DFT results

Calculations on SrPd$_{2}$As$_{2}$P$_{2}$ (No. 71) with r2SCAN yield a mean As–neighbor distance (4 nearest neighbors) of 2.407 Å.
With HSE06, we obtain for RuAsS (P21) a mean As–neighbor distance (4 nearest neighbors) of 2.408 Å.
Calculations on CdAl4SbAsP2Se (Pm) with HSE06 yield a mean As–neighbor distance (4 nearest neighbors) of 2.483 Å and a mean P–neighbor distance (4 nearest neighbors) of 2.413 Å.
Calculations on Bi$_{3}$AsSe$_{3}$O$_{4}$ (No. 38) with r2SCAN yield a mean As–neighbor distance (4 nearest neighbors) of 1.991 Å.
Calculations on Sc$_{2}$AsPS$_{8}$ (No. 1) with HSE06+D3 yield a mean As–neighbor distance (4 nearest neighbors) of 2.156 Å.
With r2SCAN, we obtain for BaSeAs2O8 (C2/m) a mean As–neighbor distance (4 nearest neighbors) of 1.705 Å.
Calculations on FeAsSe (No. 14) with HSE06 yield a mean As–neighbor distance (4 nearest neighbors) of 2.413 Å.
With r²SCAN+rVV10, we obtain for CrAsS$_{4}$ (No. 12) a mean As–neighbor distance (4 nearest neighbors) of 2.188 Å.
With HSE06, we obtain for monoclinic SrZrSbAsO8 (Cm, no. 8) (remark: doubtful: two programs disagree under PBEsol) a mean As–neighbor distance (4 nearest neighbors) of 1.686 Å.
With r2SCAN, we obtain for In$_{4}$Al$_{4}$N$_{2}$As$_{5}$P (No. 8) a mean As–neighbor distance (4 nearest neighbors) of 2.517 Å and a mean P–neighbor distance (4 nearest neighbors) of 2.470 Å.
With r2SCAN, we obtain for In3Ga2As2PSb2 (C2) a mean As–neighbor distance (4 nearest neighbors) of 2.621 Å and a mean P–neighbor distance (4 nearest neighbors) of 2.515 Å.
Calculations on Ga$_{6}$As$_{4}$PSb (No. 1) with HSE06 yield a mean As–neighbor distance (4 nearest neighbors) of 2.474 Å.